orthorhombic-I ZrO2 (space group Pbca) | DFT-r2SCAN | energy above the convex hull 9 meV per atom | cohesive energy (E_coh) 7.52 eV atom⁻¹ | density ρ 5.77 g/cm^3; vs experiment: ZrO2 (phase not stated): cohesive energy 7.573 eV per atom (heats of formation), density 5.75 g/cm³ (ceramic, listed as bulk density)
CHA-type O2Si | DFT-HSE06 | calculated band gap 7.5 eV; vs experiment: O2Si (phase not stated): band gap 9.0 eV (300 K)
HfFeSi (space group P-62m) | DFT-r2SCAN | electric field gradient (EFG) Vzz at hafnium nuclei -2.53 ×10²¹ V/m² | EFG asymmetry (Hf) 0.43 | modulus of the hafnium nuclear quadrupole coupling e²Qq/h 206 MHz | Hf NQR frequency ν_NQR (highest line) 43.4 MHz | electric field gradient (EFG) Vzz at iron nuclei -1.89 ×10²¹ V/m² | EFG asymmetry (Fe) 0.43
Ti3InGa2 (space group P4/mmm) | DFT-r2SCAN | absorptive part of the interband relative permittivity at 3 eV 13 | absorptive part of the interband relative permittivity at 5 eV 15
Al7Ga2W2 (space group C2/m) | DFT-r2SCAN | electric field gradient (EFG) Vzz at tungsten nuclei 10.5 ×10²¹ V/m² | EFG asymmetry (W) 0.74 | electric field gradient (EFG) Vzz at gallium nuclei 8.68 ×10²¹ V/m² | EFG asymmetry (Ga) 0.15 | modulus of the gallium nuclear quadrupole coupling e²Qq/h 35.9 MHz | Ga NQR frequency ν_NQR (highest line) 18.0 MHz
HgRu2Y3 (space group P4/mmm) | DFT-r2SCAN | absorptive part of the interband relative permittivity at 3 eV 11 | absorptive part of the interband relative permittivity at 5 eV 7.5
BiCrO6Sb (space group P4_2nm) | DFT-HSE06 | calculated direct band gap 0.96 eV | calculated band gap including spin-orbit coupling 0.82 eV
Pt5Sc6 (space group Immm) | DFT-r2SCAN | absorptive part of the interband relative permittivity at 3 eV 5.8 | absorptive part of the interband relative permittivity at 5 eV 14